Computed values

Pt3Mg2Ca (#123) was studied in HSE12, where its bulk modulus equals 114 GPa.
Within PBEsol, PbNb2 (#139) is found to have a bulk modulus of 153 GPa.
ScBr2Cl (#12) was studied in rVV10, where its bulk modulus equals 16 GPa.
Within PET-MAD-S 1.6 (machine-learned potential), La3Ca3As2PS3 (#8) is found to have a bulk modulus of 55 GPa.
Within PET-MAD-S 1.6+D3(BJ) (machine-learned potential), LiCd2InTe2Se2 (Fmm2) is found to have a bulk modulus of 37 GPa.
Within PBEsol, BiAg2LiCl6 (#146) is found to have a bulk modulus of 33 GPa.
Zn3Hg2MgS6 (#8) was studied in SevenNet-0 (machine-learned potential), where its bulk modulus equals 56 GPa.
PtMo2Ti3 (#123) was studied in PET-OMat-S (machine-learned potential), where its bulk modulus equals 175 GPa.
Within HSE06, VNbN (#129) is found to have a bulk modulus of 297 GPa.
Within rVV10, Bi2BaS4 (#166) is found to have a bulk modulus of 40 GPa.
InZn4La (#65) was studied in PBEsol, where its bulk modulus equals 78 GPa.
LaAcCs2Se4 (#10) was studied in HSE06, where its bulk modulus equals 32 GPa.
Within PET-OMAD-S+D3(BJ) (machine-learned potential), CaSrNCl (#166) is found to have a bulk modulus of 63 GPa.
PtRh2Cu (#139) was studied in MACE-MPA-0 (machine-learned potential), where its bulk modulus equals 216 GPa.
Within SevenNet-0 (machine-learned potential), InAu3Zr4 (#123) is found to have a bulk modulus of 116 GPa.
Within PBEsol, Sc5Y3O4 (#5) is found to have a bulk modulus of 104 GPa.
SnPt4Ti4Si3 (#121) was studied in PET-OMAD-S (machine-learned potential), where its bulk modulus equals 162 GPa.
InNaTe2 (#164) was studied in PBEsol, where its bulk modulus equals 32 GPa.
hafnium monosilicide (HfSi) (#225) was studied in r2SCAN, where its bulk modulus equals 125 GPa.
Li2CoSnS4 (I-42m) was studied in PET-OMat-S (machine-learned potential), where its bulk modulus equals 46 GPa.
Rb2LiAlCl6 (Fm-3m) was studied in MACE-MPA-0 (machine-learned potential), where its bulk modulus equals 25 GPa.
Within Stillinger-Weber (force field), ordered HgS0.25Se0.75 (#115) is found to have a bulk modulus of 55 GPa.
SnHfO3 (R3m) was studied in PBEsol, where its bulk modulus equals 131 GPa.
Within PBEsol, Cd6SSeTe4 (P3m1) is found to have a bulk modulus of 45 GPa.